First-principles data

According to HSE06-D3(BJ)//r²SCAN+rVV10, the reaction O-[C3H9Si]* + HfCl4 → O-HfCl3* + [C3H9Si]Cl at a full inhibitor layer of (dimethylamino)trimethylsilane (bound by SiMe3(NMe2) + H* → SiC3H9* + C2H7N; 2.8 per nm²), less one molecule per cell, on amorphous SiO2 with 4.1 OH per nm² (1.45 nm² cell) (remark: not checked against measurements; one patch of a glass that a learned potential made; the slab has a lower form) has a ΔE‡ relative to the separated reactants of 0.71 eV, an activation energy Ea referenced to the adsorbed state of 1.66 eV, an E(adsorbed products) − E(separated reactants) of -0.81 eV and an energy of the separated products relative to the separated reactants of -0.25 eV.
According to r²SCAN+rVV10, the reaction Hf(NMe2)4 → Hf(NMe2)3* + NMe2* (Hf(NMe2)4 = tetrakis(dimethylamido)hafnium) at a full inhibitor layer of 1,3-dimethylimidazol-2-ylidene (bound by IMe → C5H7N2* + ½ H2; 3.8 per nm²) on clean Ru(0001) (1.57 nm² cell) (remark: not checked against measurements; from a constrained structure, not a true saddle) has a ΔE‡ relative to the separated reactants of 6.52 eV, an activation energy Ea referenced to the adsorbed state of 7.25 eV and a transition-state destabilization by the inhibitor (positive if raised), inhibited minus uninhibited surface at their respective best sites of 9.71 eV.
According to r²SCAN+rVV10, the reaction O-H* + Mo(NMe2)4 → O-Mo(NMe2)3* + HNMe2 (Mo(NMe2)4 = tetrakis(dimethylamido)molybdenum) at a full inhibitor layer of acetylacetone (enol) (bound by Hacac + OH* → C5H7O2* + H2O; 3.6 per nm²), less one molecule per cell, on amorphous Al2O3 film surface with an areal OH density of 7.2/nm² (1.11 nm² cell) (remark: not checked against measurements; one patch of a glass that a learned potential made; the slab has a lower form) has a ΔE‡ relative to the separated reactants of 1.12 eV, an activation energy Ea referenced to the adsorbed state of 1.89 eV, a transition-state destabilization by the inhibitor (positive if raised), inhibited minus uninhibited surface at their respective best sites of 2.27 eV, an E(adsorbed products) − E(separated reactants) of 0.57 eV and an energy of the separated products relative to the separated reactants of 1.20 eV.
At the optB88-vdW//r²SCAN+rVV10 level, the reaction HfCp(NMe2)3 → C11H22HfN3* + H* (by C-H scission; HfCp(NMe2)3 = (cyclopentadienyl)tris(dimethylamido)hafnium) at a full inhibitor layer of HCOOH (bound by HCOOH → CHO2* + ½ H2; 7.4 per nm²), less one molecule per cell, on bare W(110) (1.48 nm² cell) (remark: not checked against measurements) shows a ΔE‡ relative to the separated reactants of -0.10 eV, an activation energy Ea referenced to the adsorbed state of 1.07 eV and a transition-state destabilization by the inhibitor (positive if raised), inhibited minus uninhibited surface at their respective best sites of 2.42 eV.